HSE06 predicts that V6MoFe (space group Pm-3) (remark: doubtful: it includes the strain energy of another functional's geometry) has a ΔEf of 0.15 eV per atom.
HSE06 predicts that InMnVF6 (space group P312) (ε = -3.6% along [11-20], all other strain components zero) has a largest local spin magnetic moment μ_spin of 4.641 Bohr magnetons.
HSE06 predicts that MgCd3Se4 (space group C2/m) (+2% uniaxial strain parallel to [100]) has a d_max from Cd to its first coordination shell of 2.861 Å and a mean transverse normal strain of -0.558 %.
r²SCAN predicts that Zr2S3 (space group C2/m) has a mean atomic volume of 20.5 Å^3/atom.
rev-vdW-DF2 gives H2VO3 (space group C2/c) (ferromagnetic (001) planes stacked antiferromagnetically) a mean atomic volume of 8.3 Å^3/atom.
PBEsol gives Cu3AgPb2Te6 (space group P1) (-1.5% uniaxial strain parallel to [001]) a mean atomic volume of 29.9 Å^3/atom.
r²SCAN-L gives Sb2InSn (space group P4/mmm) ((001) biaxial strain, ε∥ = -3%, ε⊥ = 0) (remark: doubtful) a strain energy per atom of 27.48 meV atom⁻¹.
r²SCAN gives Zr4RuPd (space group P4/mmm) a cell parameter a of 3.296 Å, a cell length c of 10.78 Å, a volumetric mass density of 8.115 g/cm3 and a nearest-neighbor distance averaged over all atoms of 2.866 Å.
CHGNet 0.3.0 (machine-learned potential) predicts that δ-Pd2Al3 (+2% uniaxial strain parallel to [1-100]) has a mean atomic volume of 16.3 Å^3/atom.
PBEsol gives μ-Nb6Co7 (space group R-3m) (ε = +2% along [0001], all other strain components zero) an average DOS within approximately ±0.4 eV of the Fermi level of 1.327 states/eV per atom, a strain energy per atom of 6.034 meV atom⁻¹ and a stress along the uniaxial loading direction (positive for tension) of 7.584 GPa.
HSE12 predicts that K4Ta3NbO12 (space group Im-3m) (+1% biaxial strain in the (111) plane) has a calculated Eg^dir of 3.706 eV.
HSE06 gives TiNiAl4 (space group I2_12_12_1) (remark: doubtful: it includes the strain energy of another functional's geometry) a ΔEf of -0.32 eV per atom.
r²SCAN predicts that Ni2AgS4 (space group P2/m) (-0.8% (001) biaxial strain) has an average DOS within approximately ±0.4 eV of the Fermi level of 0.354 states/eV per atom, a strain energy per atom of 1.077 meV atom⁻¹ and an average in-plane normal stress (+ tensile, − compressive) of -1.048 GPa.
GW (G0W0@r²SCAN) gives La3Ag3Bi4 (space group I-43d) a calculated Eg^dir of 1.042 eV.
PET-OMAD-S (machine-learned potential) predicts that Sn8Ge3Si5 (space group Pm) has a VRH shear modulus G of 23.67 GPa, a Young's modulus (Voigt–Reuss–Hill average) of 61.90 GPa, a Poisson's ratio (Voigt–Reuss–Hill average) of 0.307, an empirical-model Hv of 3.574 GPa, a longitudinal acoustic velocity (polycrystalline average) of 4.123 km/s and a transverse elastic wave velocity in the polycrystal of 2.174 km/s.
r²SCAN predicts that Fe14AlPb (space group Cmmm) (lattice parameters set to Fe14AlGe values) (remark: doubtful) has a K0 of 192 GPa.
LDA predicts that Ta2Fe3Ni (space group R-3m) (spins parallel) has a mean atomic volume of 12.1 Å^3/atom.
PBEsol gives Hf3TiTa4Si4 (space group Amm2) a mean atomic volume of 17.2 Å^3/atom.
r²SCAN gives Ba2Os2O7 (space group Fd-3m) an average DOS within approximately ±0.4 eV of the Fermi level of 0.713 states/eV per atom.
HSE06 predicts that Mg3Y2Lu2Co2 (space group C2/m) (C2/m atomic arrangement with 75% mixed pairs) (remark: doubtful: it includes the strain energy of another functional's geometry) has a ΔEf of -0.03 eV per atom.
r²SCAN gives Co5Cu7 (space group Cmmm) a calculated bandgap of 0.00 eV.
MS1 predicts that Hg5ZnSe3Te3 (space group P3m1) (remark: doubtful: it includes the strain energy of another functional's geometry) has a ΔEf of -0.25 eV per atom.
MEAM (force field) predicts that L12 PtNi3 (-1.5% uniaxial strain parallel to [110]) has a strain energy per atom of 2.188 meV atom⁻¹ and a stress along the uniaxial loading direction (positive for tension) of -4.015 GPa.
LAK predicts that In3ScO6 (space group R-3) has an average electron effective mass of 0.28 m_e.